Computed values

We ran HSE03 on Pt3In [I4/mmm] (+2.4% uniaxial strain along [110]) and found that its density of states within about 0.2 eV of the Fermi level is 0.612 states/eV per atom, its mean Fermi velocity is 4.517 10⁵ m/s, its energy relative to the unstrained cell is 2.842 meV/atom and its uniaxial stress, positive in tension is 1.921 GPa. We ran GGA-PBEsol on HgPb₅SeTe₅ [P3m1] and found that its volume is 31.5 Å³ per atom. We ran r²SCAN on PbVS3 [Cmc21] and found that its electron effective mass is 0.48 electron masses. When Lu₂S₂Te [Immm] is calculated with r²SCAN (remark: doubtful), the electron effective mass is 0.35 electron masses. We ran GGA-PBEsol on AlY₄Sb₅ [I4/m] (lattice parameters set to Y₄ScSb₅ values) and found that its density of states within about 0.2 eV of the Fermi level is 0.339 states/eV per atom. We ran HSE on HgCd₂Se₃ [I4/mmm] and found that its density of states within about 0.2 eV of the Fermi level is 0.179 states/eV per atom. When Al₂Te₃ [I4₁md] (+1.2% [110] uniaxial strain) is calculated with GGA-PBEsol, the calculated smallest direct gap is 1.727 eV. Measurements on unstrained Al2Te3 (hexagonal, P63mc) find a band gap of 2.3 eV. When C₆H₇NTe₃ [P2₁/m] is calculated with SG4 (remark: doubtful), the hole mass (harmonic mean over directions) is 0.631 m_e.